ilmenite-type MnVO3 (P-1): theory against experiment

Curie-Weiss temperature: expt.: -430 K (ilmenite type (MnVO3 I), Curie-Weiss fit above 100 K, sample not entirely pure) | calculated: r2SCAN+U -66 K